Calculated properties

Na2Li2PbSb2 (space group R-3m) / optB88-vdW / hole mass (harmonic mean over directions): 0.445 m_e
CsLiMgS2 (space group C2/m), neutral missing S atom (VS) (5-fold site), pure-element reservoirs, 30-atom supercell / MACE-MPA-0 (machine-learned potential) / defect formation energy: 4.37 eV
Fe5Al4Si (space group P4/mmm), (101) surface, 5.5 Å film / LDA+SOC / density of states within about 0.2 eV of the Fermi level: 0.810 states/eV per atom / largest spin moment on one atom: 2.549 μB / largest orbital moment on one atom, in size: 0.077 μB
Ti3Al7 (space group C2/m) / r²SCAN / shortest distance between two atoms: 2.714 Å
BaSrAl2 (space group Cmcm) / HSE06 / density of states within about 0.2 eV of the Fermi level: 0.343 states/eV per atom
Mn3Fe4Co (space group C2/m) / r²SCAN (remark: doubtful: the cell may not be fully relaxed) / lattice constant a: 8.110 Å / lattice constant b: 5.781 Å / lattice constant c: 5.683 Å
CoAg2Cu3 (space group P-3m1), (10-10) surface, 4.6 Å film / PBEsol+DMFT / largest lasting moment of a d shell in the paramagnet: 1.262 μB / largest instantaneous moment of a d shell: 1.729 μB / mass enhancement of the quasiparticles: 3.281
Ga6N2P3As (space group P3m1), neutral missing P atom (VP) (site 1 of 3), 36 atoms per supercell / LDA / calculated gap between filled and empty levels: 0.000 eV